## Ni2PtTi (space group #63)
LDA results
remark: doubtful: it includes the strain energy of another functional's geometry
ΔE_f: -0.68 eV atom⁻¹

## Al2ZnSe3S (space group #8)
r2SCAN+D3(BJ) results
remark: doubtful: it includes the strain energy of another functional's geometry
ΔE_f: -1.03 eV atom⁻¹

## LaCaNS (space group #160)
PET-MAD-S 1.6 (machine-learned potential) results
ΔE_f: -1.98 eV atom⁻¹

## Ni2Pt3Co3 (space group #69)
N12 results
ΔE_f: -0.06 eV atom⁻¹

## HfCdO3 (space group #148)
r2SCAN results
ΔE_f: -2.76 eV atom⁻¹

## AuHf4C2S (space group #187)
PBEsol results
ΔE_f: -1.09 eV atom⁻¹

## ZnBeGe2As4 (space group #121)
vdW-DF3-opt2 results
remark: doubtful: it includes the strain energy of another functional's geometry
ΔE_f: -0.13 eV atom⁻¹

## Li4Rb4Te3Se (space group #107)
PET-OMat-S (machine-learned potential) results
ΔE_f: -1.10 eV atom⁻¹

## Al5TaTi2 (space group #47)
vdW-DF-cx results
ΔE_f: -0.37 eV atom⁻¹

## AlGa2PSb2 (space group #156)
SCAN results
remark: doubtful: it includes the strain energy of another functional's geometry
ΔE_f: -0.19 eV atom⁻¹

## TaHf3O (space group #221)
PBEsol results
ΔE_f: -1.04 eV atom⁻¹

## Al5InAs3Sb3 (space group #156)
PET-OMAD-S (machine-learned potential) results
ΔE_f: -0.21 eV atom⁻¹

## CuAgBa2 (space group #123)
LDA results
ΔE_f: -0.03 eV atom⁻¹

## NiPt4Co (space group #123)
HSE06 results
ΔE_f: -0.37 eV atom⁻¹

## Ti2TaMoC4 (space group P2/m)
r2SCAN results
ΔE_f: -0.76 eV atom⁻¹

## PbNaSb (space group #186)
PBEsol results
ΔE_f: -0.18 eV atom⁻¹

## SnSe2 (space group #166)
LDA results
remark: doubtful: it relaxed to a cell whose proportions differ from the given one's by over 8%
ΔE_f: -0.35 eV atom⁻¹
expt.: SnSe2 (P-3m1): formation enthalpy = -125 kJ/mol, or -0.432 eV/atom (298 K)

## CsZnSbBr6 (space group P312)
r2SCAN results
ΔE_f: -1.20 eV atom⁻¹

## GaPt2CaGe (space group #107)
HSE06 results
ΔE_f: -0.86 eV atom⁻¹

## Al3GaP3As (space group #6)
PBEsol results
ΔE_f: -0.49 eV atom⁻¹

## ZrSiC2 (space group P63mc)
MS-PBEl results
ΔE_f: -0.03 eV atom⁻¹

## Zn2CuPd (space group #123)
RPA@r2SCAN results
ΔE_f: -0.37 eV atom⁻¹

## Al9WNbAg (space group #42)
r2SCAN results
ΔE_f: -0.15 eV atom⁻¹

## TiYC (space group #129)
HSE06 results
ΔE_f: -0.34 eV atom⁻¹

## Li2RaGeSe4 (space group I-42m)
HSE06 results
ΔE_f: -1.26 eV atom⁻¹

## Ti2VSe4Te2 (space group #12)
LDA results
remark: doubtful: it includes the strain energy of another functional's geometry
ΔE_f: -0.82 eV atom⁻¹

## Mg2ScTi3C2Sn2 (space group #69)
HSE06 results
ΔE_f: -0.47 eV atom⁻¹

## Sr2Co2GaGe (space group P4mm)
HSE06 results
remark: doubtful: a missing or small moment may come from starting with too little spin, or none
ΔE_f: -0.12 eV atom⁻¹

## ZnSnS2 (space group #166)
LDA results
ΔE_f: -0.52 eV atom⁻¹

## Ba2Ga4Te3Se5 (space group Pm)
r2SCAN results
ΔE_f: -1.15 eV atom⁻¹

## SnHg2GeP4 (space group #82)
vdW-DF-cx results
remark: doubtful: it includes the strain energy of another functional's geometry
ΔE_f: 0.06 eV atom⁻¹

## CuLaO3 (space group #40)
r2SCAN results
ΔE_f: -2.24 eV atom⁻¹